DFT results

We ran r2SCAN+rVV10 on RhCs3Cl7 (P4/mbm) and found that its average Bader volume per Cs atom is 37.6 Å3, its average Bader volume per Rh atom is 12.5 Å3 and its average Bader volume per Cl atom is 30.9 Å3. We ran r2SCAN+rVV10 on PbAgLi2Cl6 (C2/c) and found that its average Bader volume per Li atom is 3.6 Å3, its average Bader volume per Ag atom is 18.8 Å3, its average Bader volume per Pb atom is 22.7 Å3 and its average Bader volume per Cl atom is 30.3 Å3.